{"compound": "Br₄Cs₃Fr", "space_group": "Cmmm", "method": "HSEsol", "remark": "without LO-TO splitting", "highest Γ-point phonon frequency [cm⁻¹]": 85}
{"compound": "InGa4N5", "space_group": "I-4", "method": "PET-OMAD-S (machine-learned potential)", "remark": "without LO-TO splitting", "highest Γ-point phonon frequency [cm⁻¹]": 637}
{"compound": "AlTiZn", "space_group": "P6̄m2", "system": "lattice fixed to that of TiZnGa", "method": "HSE06", "remark": "without LO-TO splitting", "highest Γ-point phonon frequency [cm⁻¹]": 373}
{"compound": "MgPdScSn", "space_group": "F4̄3m", "method": "HSE06", "remark": "without LO-TO splitting", "highest Γ-point phonon frequency [cm⁻¹]": 233}
{"compound": "CuPd₂Sn", "space_group": "Fm3̄m", "system": "lattice fixed to that of HfPd₂Sn", "method": "PBEsol", "remark": "without LO-TO splitting", "highest Γ-point phonon frequency [cm⁻¹]": 125}
{"compound": "magnesium telluride", "space_group": "R3̄m", "system": "+1% (0001) biaxial strain, out-of-plane dimension fixed", "method": "HSE06+D3(BJ)", "remark": "without LO-TO splitting", "highest Γ-point phonon frequency [cm⁻¹]": 265}
{"compound": "AuAg3", "space_group": "I4/mmm", "system": "-2% biaxial strain in the (001) plane", "method": "MACE-MPA-0 (machine-learned potential)", "remark": "without LO-TO splitting", "highest Γ-point phonon frequency [cm⁻¹]": 144}
{"compound": "BiSc₃SeTe₅", "space_group": "Cm", "system": "+2% (100) biaxial strain, out-of-plane dimension fixed", "method": "rVV10", "remark": "without LO-TO splitting", "highest Γ-point phonon frequency [cm⁻¹]": 232}